CaSrTi2O6 (space group P4/mmm), at 1.5 GPa; r²SCAN; effective mass of electrons: 0.59 m0
YNbO4 (space group P-4m2), at 6 GPa; GGA-PBEsol (remark: doubtful); effective mass of electrons: 0.59 m0
SnSi2GeO8 (space group P1); r²SCAN; effective mass of electrons: 0.61 m0
β-magnesium chloride; PBEsol+D3(BJ); effective mass of electrons: 0.36 m0
InCu2ScO4 (space group No. 12), +3% uniaxial strain along [001]; r²SCAN; effective mass of electrons: 0.54 m0
TiSiO4 (space group F-43m); GGA-PBE; effective mass of electrons: 3.78 m0
AsTaCl8 (space group No. 3); r²SCAN; effective mass of electrons: 2.02 m0
anatase TiO2 (space group I41/amd); GGA-PBEsol; effective mass of electrons: 0.56 m0; vs measured: electron mass 1 m_e (anatase, single crystal)
WTiLi2F12 (space group No. 166); LDA (remark: doubtful); effective mass of electrons: 6.83 m0
ordered Ge0.25Si0.75O2 (space group No. 143), -2% biaxial strain in the (11-20) plane; PW91; effective mass of electrons: 1.43 m0
KAgBr2 (space group P-3m1); GGA-PBE; effective mass of electrons: 0.31 m0
YH2F (space group No. 123); r²SCAN; effective mass of electrons: 0.75 m0
InScYN3 (space group No. 156); r²SCAN; effective mass of electrons: 0.49 m0
Ge5Si3 (space group R3m), +1.5% uniaxial strain along [0001]; LDA; effective mass of electrons: 0.16 m0
ordered Sn0.2Ge0.4Si0.4 (space group No. 8), +0.5% biaxial strain in the (001) plane; GGA-PBEsol (remark: doubtful: the gap is so narrow that the bands may be inverted); effective mass of electrons: 0.15 m0
ordered PbHf0.5Zr0.5O3 (space group No. 123); GGA-PBEsol (remark: doubtful); effective mass of electrons: 0.26 m0
ordered In0.25Ga0.75S (space group No. 156), on the lattice of InGa3Se4; PBE+D3; effective mass of electrons: 0.17 m0
zirconium tetrachloride (ZrCl4) (space group No. 13); LDA (remark: doubtful); effective mass of electrons: 3.68 m0
ordered Zr0.25Ti0.75O2 (space group No. 8); GGA-PBE (remark: doubtful); effective mass of electrons: 2.26 m0
InGa2Al3Sb6 (space group Cm); GGA-PBEsol; effective mass of electrons: 0.04 m0
Ge3Sc2Se3Te3 (space group No. 12), at 1 GPa; GGA-PBE (remark: doubtful: the gap is so narrow that the bands may be inverted); effective mass of electrons: 0.56 m0
ordered Cs0.5Rb0.5CaCl3 (space group No. 123); GGA-PBE; effective mass of electrons: 0.41 m0
Ge4SSe2Te (space group Pm); rev-vdW-DF2; effective mass of electrons: 0.28 m0
HfSnO3 (space group No. 148); LDA; effective mass of electrons: 1.09 m0